LAK gives SrLa2PbO6 (strontium lanthanum lead oxide) (R-3) an E_f of -2.82 eV/atom.
SevenNet-l3i5 (machine-learned potential) gives Co3Ni5Ge4 (P3m1) an E_f of -0.24 eV/atom.
r²SCAN gives BaAg2Ga3 (P6/mmm) an E_f of -0.28 eV/atom.
r²SCAN gives Pb3TaZr2O9 (lead tantalum zirconium oxide) (P-3m1) an E_f of -2.57 eV/atom.
PET-OMAD-S (machine-learned potential) predicts that Hg3Be2Se4Te (Imm2) has an E_f of -0.35 eV/atom.
OFR2 gives Zn7HgSe7Te (P3m1) (remark: doubtful: it includes the strain energy of another functional's geometry) an E_f of -0.62 eV/atom.
GGA-PBEsol gives Ni5CuAl4 intermetallic (P4/mmm) an E_f of -0.55 eV/atom.
r²SCAN predicts that HfGe (hafnium germanide) (P6_3/mmc) has an E_f of -0.59 eV/atom.
DFT-LDA predicts that TlNiGaF6 (thallium nickel gallium fluoride) (P312) (remark: doubtful: it includes the strain energy of another functional's geometry) has an E_f of -2.23 eV/atom.
r²SCAN gives TaGeSe2 (P6_3/mmc) an E_f of -0.48 eV/atom.
MS-PBEl predicts that Ru3Al4 intermetallic (R-3m) has an E_f of -0.53 eV/atom.
GGA-PBEsol predicts that Rb2CdSiTe4 (I-42m) has an E_f of -0.58 eV/atom.